Calculated properties

At the rev-vdW-DF2 with HSE06 band edges level, F in an interstitial position in 2H-WSe2 (using elemental reference phases for the atomic chemical potentials) (remark: a lower state may be missing; not checked against measurements) shows a formation energy with the Fermi level at midgap of -1.48 eV and a stable charge state q at midgap EF of -1 e.

According to a collision-limit estimate on ωB97M(2)//PBE0-D3(BJ), the gas-phase reaction Si(NMe2)2(OH)2 → Si(NMe2)(OH)2 + NMe2 (remark: not checked against measurements) has an upper bound on log10(k∞/s⁻¹) at 200 °C of -26.9, an upper bound on log10(k∞/s⁻¹) at 300 °C of -18.7 and an upper bound on log10(k∞/s⁻¹) at 400 °C of -12.9.

According to scalar-relativistic MP2, an isolated pair of neutral Cu and Ir atoms (lowest electronic state found, head-on collision, by centre-of-mass energy) (remark: not checked against measurements; lacks spin-orbit coupling, which matters here) has a distance of closest approach r0 at E = 1 eV of 1.804 Å, a distance of closest approach r0 at E = 3 eV of 1.711 Å, a distance of closest approach r0 at E = 10 eV of 1.535 Å, a distance of closest approach r0 at E = 30 eV of 1.331 Å and a distance of closest approach r0 at E = 100 eV of 1.090 Å.

According to r2SCAN+rVV10, EtCOOH adsorbed on TiN(111), with a full layer of O in the places of the next N, and H on one O in three (associative (non-dissociative) adsorption at 1.08 nm⁻²) (remark: an idealized termination) has a net charge of the adsorbed species by Bader partitioning of -0.01 e and a Δφ upon adsorption of 0.03 eV.

At the HSE06 + Boltzmann transport with a constant mean free path level, LaCu2Ge2 (No. 139) (geometry optimized at the r²SCAN level) (remark: not checked against measurements) shows a transverse Lorentz-force magnetoresistance Δρ/ρ (mean over three axes, B × MFP = 100 T nm) of 0.86 %, a transverse Lorentz-force magnetoresistance Δρ/ρ (mean over three axes, B × MFP = 1000 T nm) of 28 %, a three-axis-averaged longitudinal orbital magnetoresistance at Bλ = 100 T·nm of 0.52 % and a three-axis-averaged longitudinal orbital magnetoresistance at Bλ = 1000 T·nm of 19 %.

According to r²SCAN, Sb on Ge's site in rutile GeO2 (P42/mnm) (charge +1) has an O Bader charge (mean of 6 atoms, 2.0 Å from defect centre) of -1.28 e, a Ge Bader charge (mean of 2 atoms, 2.9 Å from defect centre) of 2.59 e, an O Bader charge (mean of 4 atoms, 3.3 Å from defect centre) of -1.29 e and an O Bader charge (mean of 3 atoms, 3.5 Å from defect centre) of -1.29 e.

At the transition-state theory on optB88-vdW//r2SCAN+rVV10 level, the reaction 2 SiC4H11O3* → SiC4H10O3* + C4H10 + SiH2O3* at a full inhibitor layer of butyltrihydroxysilane (bound by Si(nBu)(OH)3 → SiC4H11O3* + ½ H2; 5.4 per nm²) on clean tungsten (110) surface (A = 1.48 nm² per cell) (remark: r2SCAN+rVV10 missed its lab check on layers' densities and losses; other bonds change too) shows an Ea(forward, 250 °C) in the Arrhenius rate law of 2.27 eV and a lg(k_forward/s⁻¹) at 250 °C of -8.0.

At the r2SCAN+rVV10 level, CH3F(ads) on Si0.5Ge0.5(100)-(2×1)-H, with two H per dimer, one on each atom (associative (non-dissociative) adsorption at 0.82 nm⁻²) (remark: one random arrangement of the alloy) shows a substrate deformation energy E_def,sub of 0.00 eV, an adsorbate distortion energy of 0.00 eV, an adsorbate-surface interaction energy E_int at the adsorbed geometry of -0.25 eV, a ΔEc,nl on adsorption (nonlocal dispersion term) of -0.14 eV, an adsorption-induced change in zero-point energy of 0.02 eV and a highest harmonic wavenumber of the adsorbate of 3122 cm⁻¹.

At the harmonic transition-state theory on rev-vdW-DF2 level, the reaction Rh(CH3C(CH2)CH3)(CO)2* → Rh(CO)2* + CH3C(CH2)CH3* on Al/Rh-terminated RhAl(110) (remark: this method missed its lab check on barriers) shows a log10(kf/s⁻¹) at 200 °C of 7.6, a log10(kf/s⁻¹) at 300 °C of 8.8, a log10(kf/s⁻¹) at 400 °C of 9.6 and a 300 °C reverse rate constant per site at unit coverages, log10(k/s⁻¹) of 9.7.

At the RPBE ΔSCF on r2SCAN+rVV10 geometries level, an N atom (bonded to H, and to Al and 2 Ru of the surface) of intact adsorbed NH on pristine RuAl (110) facet (1.00 nm⁻² coverage) (remark: not checked against measurements) shows a N 1s binding energy shift relative to N bonded to 3 H in gas-phase NH3, with the work function of the adsorbate-free surface added of -3.74 eV.

According to harmonic transition-state theory on optB88-vdW//rev-vdW-DF2, the surface reaction HCN_ads → CH_ads + N_ads on Rh(111) with 2.0 × 10¹⁴ cm⁻² of preadsorbed CN (in-plane cell area 1.01 nm²) (remark: the same calculation in rev-vdW-DF2 missed its lab check on clean surfaces' barriers) has a log10(kf/s⁻¹) at 200 °C of 3.4, a log10(kf/s⁻¹) at 300 °C of 5.1, a log10(kf/s⁻¹) at 400 °C of 6.2 and a 300 °C reverse rate constant per site at unit coverages, log10(k/s⁻¹) of -0.3.

At the HSE06 level, interstitial hydrogen near the interface between amorphous Al2O3 and the underlying amorphous InGa3Zn2O8 (amorphous Al2O3 layer, 2.4 Å away from interface 2, bonded to 1 oxygen when the charge is +1 and to 2 aluminum when it is -1) (remark: one site in one model; one charge is only metastable; this method missed its lab check) shows a thermodynamic transition level ε(+1/-1) relative to the valence band maximum of amorphous Al2O3 of 3.74 eV and a trap depth below the conduction band of amorphous Al2O3, +1/-1 transition of 1.70 eV.